DFT results

formula & space group & method & electron effective mass [m_0] & experiment \\
\hline
monoclinic SiO$_{2}$ & C2/c, No. 15 & GLLB-SC & 0.58 & SiO2 (amorphous): electron mass 0.5 m_e (film, tunnelling effective mass, thermally grown thin oxide, Fowler-Nordheim tunnelling) \\
CuPt-ordered GaP$_{0.5}$As$_{0.5}$ & - & PBE & 0.06 & - \\